Simulation summary

When Ba1 Ga1 Pd1 in No. 62 is calculated with DFT (r2SCAN), the density is 6.65 g/cm³, the energy above competing phases is 92 meV/atom, the cohesive energy is 3.61 eV/atom and the states at Fermi level is 0.64 per eV per atom. When alpha-Zn3V2O8 is calculated with DFT (r2SCAN), the density is 4.91 g/cm³, the energy above competing phases is 0 meV/atom and the cohesive energy is 4.96 eV/atom. As measured, Zn3V2O8 (Cmce) has a density of 5000 kg/m³, or 5 g/cm³. When Fe4 Mn1 Ti1 in No. 156 is calculated with DFT (r2SCAN), the density is 7.10 g/cm³, the energy above competing phases is 105 meV/atom, the cohesive energy is 4.44 eV/atom and the states at Fermi level is 0.85 per eV per atom. We ran DFT (r2SCAN) on Cr2 K2 Mn1 Se6 in No. 12 and found that its density is 4.30 g/cm³, its energy above competing phases is -13 meV/atom and its cohesive energy is 3.49 eV/atom.